MoSi2 (I4/mmm, #139), Pd interstitial migration by RPBE on r2SCAN geometries (remark: not checked against measurements; may not be converged with the cell's size) -> formation energy of the highest transition state for Pd migration, referenced to bulk Pd 6.72 eV